Simulation summary

ordered Ta0.5Nb2.5Ru (I4/mmm) / r²SCAN / absorptive part of the interband relative permittivity at 0.5 eV: 79 / absorptive part of the interband relative permittivity at 0.75 eV: 68 / absorptive part of the interband relative permittivity at 1 eV: 52 / absorptive part of the interband relative permittivity at 1.25 eV: 45 / absorptive part of the interband relative permittivity at 1.5 eV: 50 / absorptive part of the interband relative permittivity at 2 eV: 45
InSn3 (I4/mmm) / r²SCAN / absorptive part of the interband relative permittivity at 3 eV: 7.5 / absorptive part of the interband relative permittivity at 5 eV: 1.2
Ca2Rh2Zn (C2/c) / r²SCAN / absorptive part of the interband relative permittivity at 3 eV: 11 / absorptive part of the interband relative permittivity at 5 eV: 4.0
Fe5Ga (Cmmm) / r²SCAN / absorptive part of the interband relative permittivity at 0.5 eV: 55 / absorptive part of the interband relative permittivity at 0.75 eV: 42 / absorptive part of the interband relative permittivity at 1 eV: 31 / absorptive part of the interband relative permittivity at 1.25 eV: 28 / absorptive part of the interband relative permittivity at 1.5 eV: 20 / absorptive part of the interband relative permittivity at 2 eV: 17
LaNi2Zn10 (Fmmm) / r²SCAN / absorptive part of the interband relative permittivity at 0.5 eV: 138 / absorptive part of the interband relative permittivity at 0.75 eV: 64 / absorptive part of the interband relative permittivity at 1 eV: 40 / absorptive part of the interband relative permittivity at 1.25 eV: 28 / absorptive part of the interband relative permittivity at 1.5 eV: 25 / absorptive part of the interband relative permittivity at 2 eV: 24
AuFeNi2 (I4/mmm) / r²SCAN / absorptive part of the interband relative permittivity at 3 eV: 10 / absorptive part of the interband relative permittivity at 5 eV: 5.1
SnY12Zn6 (Im-3) / r²SCAN / absorptive part of the interband relative permittivity at 3 eV: 7.5 / absorptive part of the interband relative permittivity at 5 eV: 4.8
LaPtAuIn2 (P4/nmm) / r²SCAN / absorptive part of the interband relative permittivity at 3 eV: 8.7 / absorptive part of the interband relative permittivity at 5 eV: 6.7
BaNi12P6 (R-3m) / r²SCAN / absorptive part of the interband relative permittivity at 3 eV: 10 / absorptive part of the interband relative permittivity at 5 eV: 6.3
La4InGe2 (I-42d) / r²SCAN / absorptive part of the interband relative permittivity at 0.5 eV: 49 / absorptive part of the interband relative permittivity at 0.75 eV: 35 / absorptive part of the interband relative permittivity at 1 eV: 29 / absorptive part of the interband relative permittivity at 1.25 eV: 23 / absorptive part of the interband relative permittivity at 1.5 eV: 18 / absorptive part of the interband relative permittivity at 2 eV: 17
CoFe2V (P4/mmm) / r²SCAN / absorptive part of the interband relative permittivity at 0.5 eV: 34 / absorptive part of the interband relative permittivity at 0.75 eV: 38 / absorptive part of the interband relative permittivity at 1 eV: 32 / absorptive part of the interband relative permittivity at 1.25 eV: 23 / absorptive part of the interband relative permittivity at 1.5 eV: 20 / absorptive part of the interband relative permittivity at 2 eV: 24
OScY2Zr (P4/mmm) / r²SCAN / absorptive part of the interband relative permittivity at 3 eV: 9.8 / absorptive part of the interband relative permittivity at 5 eV: 4.5
Ge2NiY (Immm) / r²SCAN / absorptive part of the interband relative permittivity at 3 eV: 15 / absorptive part of the interband relative permittivity at 5 eV: 11
AlPd6Sn (P4/mmm) / r²SCAN / absorptive part of the interband relative permittivity at 3 eV: 12 / absorptive part of the interband relative permittivity at 5 eV: 5.8
Pd6WZn (P4/mmm) / r²SCAN / absorptive part of the interband relative permittivity at 3 eV: 21 / absorptive part of the interband relative permittivity at 5 eV: 7.0
Ag2GaMg3Y3 (P-62m) / r²SCAN / absorptive part of the interband relative permittivity at 3 eV: 7.2 / absorptive part of the interband relative permittivity at 5 eV: 5.7
Al2CPdTi3 (Fd-3m) / r²SCAN / absorptive part of the interband relative permittivity at 0.5 eV: 70 / absorptive part of the interband relative permittivity at 0.75 eV: 62 / absorptive part of the interband relative permittivity at 1 eV: 31 / absorptive part of the interband relative permittivity at 1.25 eV: 25 / absorptive part of the interband relative permittivity at 1.5 eV: 26 / absorptive part of the interband relative permittivity at 2 eV: 17
Al3Zr2 (P4/m) / r²SCAN / absorptive part of the interband relative permittivity at 0.5 eV: 59 / absorptive part of the interband relative permittivity at 0.75 eV: 44 / absorptive part of the interband relative permittivity at 1 eV: 36 / absorptive part of the interband relative permittivity at 1.25 eV: 29 / absorptive part of the interband relative permittivity at 1.5 eV: 25 / absorptive part of the interband relative permittivity at 2 eV: 20
Mo2TaW (Imm2) / r²SCAN / absorptive part of the interband relative permittivity at 3 eV: 24 / absorptive part of the interband relative permittivity at 5 eV: 21
Ni3Sn (Pmmn) / r²SCAN / absorptive part of the interband relative permittivity at 3 eV: 7.4 / absorptive part of the interband relative permittivity at 5 eV: 8.6
AuBa3Pd8 (R3m) / r²SCAN / absorptive part of the interband relative permittivity at 3 eV: 12 / absorptive part of the interband relative permittivity at 5 eV: 6.4
Ru3V (P63/mmc) / r²SCAN / absorptive part of the interband relative permittivity at 3 eV: 34 / absorptive part of the interband relative permittivity at 5 eV: 10
Bi3RhTe (P21/m) / r2SCAN+rVV10 / absorptive part of the interband relative permittivity at 3 eV: 19 / absorptive part of the interband relative permittivity at 5 eV: 7.7
HfZrRh (I4mm) / r²SCAN / absorptive part of the interband relative permittivity at 3 eV: 16 / absorptive part of the interband relative permittivity at 5 eV: 9.3
GeLaPPd2 (I4mm) / r²SCAN / absorptive part of the interband relative permittivity at 0.5 eV: 17 / absorptive part of the interband relative permittivity at 0.75 eV: 29 / absorptive part of the interband relative permittivity at 1 eV: 22 / absorptive part of the interband relative permittivity at 1.25 eV: 16 / absorptive part of the interband relative permittivity at 1.5 eV: 14 / absorptive part of the interband relative permittivity at 2 eV: 15
Ca3Ge2PdSn3 (P-62m) / r²SCAN / absorptive part of the interband relative permittivity at 3 eV: 12 / absorptive part of the interband relative permittivity at 5 eV: 7.3
La4Ir2Sn (Cmcm) / r²SCAN / absorptive part of the interband relative permittivity at 3 eV: 15 / absorptive part of the interband relative permittivity at 5 eV: 8.6
Ir2Ni2W (C2/m) / r²SCAN / absorptive part of the interband relative permittivity at 3 eV: 30 / absorptive part of the interband relative permittivity at 5 eV: 10
B2Ir3Pu (P6/mmm) / r²SCAN / absorptive part of the interband relative permittivity at 3 eV: 17 / absorptive part of the interband relative permittivity at 5 eV: 11
AlHfZn11 (C2/m) / r²SCAN / absorptive part of the interband relative permittivity at 0.5 eV: 54 / absorptive part of the interband relative permittivity at 0.75 eV: 31 / absorptive part of the interband relative permittivity at 1 eV: 29 / absorptive part of the interband relative permittivity at 1.25 eV: 36 / absorptive part of the interband relative permittivity at 1.5 eV: 37 / absorptive part of the interband relative permittivity at 2 eV: 39
HfNbNi6 (P-6m2) / r²SCAN / absorptive part of the interband relative permittivity at 3 eV: 17 / absorptive part of the interband relative permittivity at 5 eV: 9.8
LaN2Nb (Pnma) / r²SCAN / absorptive part of the interband relative permittivity at 3 eV: 8.2 / absorptive part of the interband relative permittivity at 5 eV: 7.1